CuInGa4Se8 (space group P-42m) was studied in r²SCAN+rVV10, where its electron eff. mass (ab plane) equals 0.14 mₑ and its electron effective mass m$_{e}$* along the c direction equals 0.16 mₑ.
Within r²SCAN+U, Ni5GeO4(BO3)2 (space group Pmc21) is found to have an electron mass parallel to the a-axis of 0.37 mₑ, an electron effective mass m$_{e}$* along the c direction of 0.49 mₑ and an electron m* (∥ b) of 1.3 mₑ.
Within r²SCAN, Na$_{2}$YScO$_{4}$ (space group P2/m, #10) is found to have a conduction-band effective mass at 8° from the a axis of 0.92 mₑ, an electron m* (∥ b) of 1.1 mₑ and an electron m* at 8° relative to the a–b plane normal of 1.9 mₑ.
Within r²SCAN, BiF3 (space group Pnma) is found to have an electron effective mass m$_{e}$* along the c direction of 1.5 mₑ, an electron mass parallel to the a-axis of 1.7 mₑ and an electron m* (∥ b) of 2.5 mₑ.
Within r²SCAN+rVV10, Ba$_{3}$YAs$_{3}$ (space group P2$_{1}$/c, #14) is found to have an electron m* (∥ b) of 0.97 mₑ, an electron effective mass perpendicular to the ab plane of 1.7 mₑ and an electron mass parallel to the a-axis of 2.3 mₑ.
C$_{5}$H$_{5}$N$_{9}$ (space group P$\bar{1}$, #2) was studied in r²SCAN+rVV10, where its effective electron mass at 17° to the a* axis equals 1.8 mₑ, its m$_{e}$* at 18° from b equals 4.7 mₑ and its electron m* at 15° relative to the a–b plane normal equals 18 mₑ.
CaZrTi2O7 (space group P-1) was studied in r²SCAN, where its effective electron mass at 8° to the a* axis equals 4.7 mₑ and its m$_{e}$* at 6° from b equals 6.5 mₑ.
Within r²SCAN+U+rVV10, (H3O)2LiTiF6 (space group C2/m) is found to have an effective mass of electrons at an angle of 9° to [10$\bar{1}$] of 40 mₑ and an electron m* (∥ b) of 41 mₑ.
Within r²SCAN+U, Rb$_{2}$V$_{4}$O$_{9}$ (space group P4$_{2}$/m, #84) is found to have an electron eff. mass (ab plane) of 36 mₑ.
Within r²SCAN+rVV10, C$_{8}$H$_{12}$FNO$_{4}$S (space group P$\bar{1}$, #2) is found to have a conduction-band effective mass at 3° from the a axis of 3.4 mₑ and an effective mass of electrons at an angle of 10° to [011] of 28 mₑ.
La$_{2}$InSbO$_{7}$ (space group Imma, #74) was studied in r²SCAN, where its electron m* (∥ b) equals 0.39 mₑ, its electron effective mass m$_{e}$* along the c direction equals 0.40 mₑ and its electron mass parallel to the a-axis equals 0.41 mₑ.
Within r²SCAN, LiIrTl2H6 (space group P-3m1) is found to have an electron eff. mass (ab plane) of 0.50 mₑ and an electron effective mass m$_{e}$* along the c direction of 1.9 mₑ.
Ba2CaAl2Sb4 (space group C2/m) was studied in r²SCAN+rVV10, where its electron m* (∥ b) equals 0.11 mₑ, its electron effective mass along a direction 2° from [001] equals 0.82 mₑ and its effective electron mass at 2° to the a* axis equals 1.7 mₑ.
Within r²SCAN+rVV10, CsLa$_{3}$CBr$_{6}$ (space group C2/m, #12) is found to have an electron effective mass m* parallel to the reciprocal axis a* of 1.5 mₑ, an electron effective mass m$_{e}$* along the c direction of 4.2 mₑ and an electron m* (∥ b) of 17 mₑ.
Within r²SCAN, TlCd2InF8 (space group P2/m) is found to have an electron effective mass along a direction 2° from [001] of 0.63 mₑ, an effective electron mass at 2° to the a* axis of 0.68 mₑ and an electron m* (∥ b) of 1.2 mₑ.
BaMgF$_{4}$ (barium magnesium fluoride) (space group Cmc2$_{1}$, #36) was studied in r²SCAN, where its electron m* (∥ b) equals 0.50 mₑ, its electron effective mass m$_{e}$* along the c direction equals 0.55 mₑ and its electron mass parallel to the a-axis equals 0.60 mₑ.
Within r²SCAN+rVV10, C$_{10}$H$_{10}$F$_{2}$O$_{6}$ (space group P$\bar{1}$, #2) is found to have a conduction-band effective mass at 16° from the a axis of 6.9 mₑ, an effective mass of electrons at an angle of 19° to [11$\bar{1}$] of 27 mₑ and an effective mass of electrons at an angle of 11° to [1$\bar{1}$$\bar{1}$] of 38 mₑ.
bartelkeite (PbFeGe$_{3}$O$_{7}$(OH)$_{2}$·H$_{2}$O) was studied in r²SCAN+U, where its effective mass of electrons at an angle of 9° to [101] equals 0.48 mₑ, its effective mass of electrons at an angle of 3° to [10$\bar{1}$] equals 0.69 mₑ and its electron m* (∥ b) equals 3.4 mₑ.
Within r²SCAN+rVV10, CuH$_{2}$P$_{2}$O$_{7}$ (space group C2/c, #15) is found to have an electron mass parallel to the a-axis of 43 mₑ.
Within r²SCAN+U, Na$_{4}$LiV$_{3}$O$_{8}$ (space group C2/m, #12) is found to have an electron mass parallel to the a-axis of 12 mₑ and an electron m* (∥ b) of 20 mₑ.
CsLaPo$_{2}$ (space group R$\bar{3}$m, #166) was studied in r²SCAN+rVV10, where its electron eff. mass (ab plane) equals 0.51 mₑ and its electron effective mass m$_{e}$* along the c direction equals 0.64 mₑ.
Within r²SCAN+U, K$_{2}$Co(SeO$_{3}$)$_{2}$ (space group C2/m, #12) is found to have an electron m* (∥ b) of 46 mₑ.
Sn$_{2}$SiSe$_{4}$ (space group P2$_{1}$/m, #11) was studied in r²SCAN+rVV10, where its effective mass of electrons at an angle of 4° to [101] equals 0.19 mₑ, its electron m* (∥ b) equals 0.29 mₑ and its effective mass of electrons at an angle of 17° to [10$\bar{1}$] equals 1.6 mₑ.
Within r²SCAN+rVV10, C20H11ClN2O2 (space group P-1) is found to have a m$_{e}$* at 4° from b of 1.5 mₑ, an electron m* at 5° relative to the a–b plane normal of 7.3 mₑ and an effective electron mass at 4° to the a* axis of 15 mₑ.